DFT results

When F_O in Hg₂(AsO₄)F (#15) (8f position, fractional coordinates 0.09, 0.06, 0.14, with the compound's decomposition products as reservoirs) is calculated with r2SCAN with HSE06 band edges, the ΔEf(q = +1) with the Fermi energy at the VBM is -0.97 eV, the ΔEf(q = 0) with the Fermi energy at the VBM is 1.20 eV and the ΔEf(q = -1) with the Fermi energy at the VBM is 3.47 eV.
We ran DFT-r2SCAN on a random solid solution of Sc₀.₇₅Hf₀.₂₅Ge₂ (#63) and found that its ΔE_mix is -11.5 meV atom⁻¹, its enthalpic interaction parameter is -0.184 eV per shared site, its ρ_calc is 6.80 g/cm^3 and its unit-cell volume increase over the Vegard value is -0.3 %.
When B_Be–V_O in alpha-BeO is calculated with DFT-HSE06 (remark: B_Be–v_O can rearrange into a lower defect), the metastable transition level ε(0/1-) measured from the VBM is 6.69 eV, the metastable transition level ε(0/1-) measured down from the CBM is 2.88 eV, the metastable transition level ε(1-/2-) measured from the VBM is 8.30 eV and the metastable transition level ε(1-/2-) measured down from the CBM is 1.27 eV.
We ran r2SCAN with HSE06 band edges on Al_Ge in Hf₃GeO₈ (#215) and found that its unpaired electron number in the q = +1 state is 0.00, its unpaired electron number in the q = 0 state is 1 and its unpaired electron number in the q = -1 state is 0.00.
We ran DFT-r2SCAN on the ScAu₂ (110) surface (#139) (outermost layer ScAu₂, subsurface ScAu₂) and found that its surface energy is 1.20 J/m².
When V_Te in Te₂SO₇ (#31) (optimal growth conditions for forming the defect) is calculated with r2SCAN+rVV10 with HSE06 band edges (remark: From another starting structure this defect rearranged the whole cell, so a lower form exists, its energies are upper limits, and its levels may be wrong), the formation energy with the Fermi level at midgap is 2.22 eV.
When Al_Si in Na₅Nd₄Si₄O₁₆F (#82) (optimal growth conditions for forming the defect) is calculated with r2SCAN with HSE06 band edges, the formation energy with the Fermi level at midgap is 0.07 eV.
We ran r2SCAN+rVV10 with HSE06 band edges on Co_Mg in ordered Mg₀.₅Zn₀.₅Te (#115) (remark: further charges may be stable) and found that its emission FWHM at 300 K for hole capture in charge state -1 is 0.23 eV.
We ran r2SCAN+U on the Ca₂Fe₃O₈ (011̄) surface (#2) (outermost layer O, subsurface O and Ca, from the bulk band edges) and found that its conduction band minimum below the vacuum level is 4.99 eV.
We ran DFT-r2SCAN on the (100) surface of Zr3Ta3N (Fd-3m) (ending in half a plane of Ta2N2 over 2 Ta) and found that its outward displacement of the outermost Ta atoms relative to the slab centre is -0.23 Å and its outward displacement of the outermost N atoms relative to the slab centre is -1.04 Å.
When Sb on Sn's site in ZnSnSb2 (I-42d) is calculated with r2SCAN+rVV10 with HSE06 band edges, the ZPL for capture of a valence-band hole (initial charge state 0) is 0.38 eV, the structural relaxation energy after a defect of charge 0 captures a hole is 0.06 eV, the PL band maximum ħω_max for radiative capture of a VBM hole in charge state 0 is 0.33 eV and the emission FWHM at 300 K for hole capture in charge state 0 is 0.13 eV.
We ran r2SCAN with HSE06 band edges on V_O in monoclinic Ag₂CO₃ (defect at 4f (0.29, 0.63, 0.41), referenced to the host's decomposition phases) (remark: further charges may be stable) and found that its ΔEf(q = 0) with the Fermi energy at the VBM is 2.32 eV.